First-principles data

DFT-HSE06 predicts that SrGa2N2 (space group R-3m, no. 166) has a Nv*K* for holes (HSE06) of 2.0, a mh* in the lightest direction (HSE06) of 0.14 m_0, a largest principal hole effective mass (HSE06) of 1.18 m_0, a min[E_VB1(k) − E_VB2(k)] for the top two valence bands near the VBM (HSE06) of 1.31 eV, an assured Nv*K* for holes (HSE06) of 2.0 and an assured DOS mass md* for holes from HSE06 of 0.55 m_0.

DFT-HSE06 predicts that Sr3PbO4 (space group Fmm2, no. 42) has a Nv*K* for holes (HSE06) of 2.7, a mh* in the lightest direction (HSE06) of 0.30 m_0, a largest principal hole effective mass (HSE06) of 2.52 m_0, a min[E_VB1(k) − E_VB2(k)] for the top two valence bands near the VBM (HSE06) of 2.06 eV, an assured Nv*K* for holes (HSE06) of 2.7 and an assured DOS mass md* for holes from HSE06 of 0.90 m_0.